Computed values

| Formula | Symmetry | Method | Near-Fermi-level density of states (DOS, window half-width ≈ 0.4 eV) [states/eV per atom] |
|---|---|---|---|
| Cd3Ir2Ag | P4/mmm, no. 123 | revTPSS | 0.506 |
| Hf2ZnIn | P4/mmm, no. 123 | rev-vdW-DF2 | 0.788 |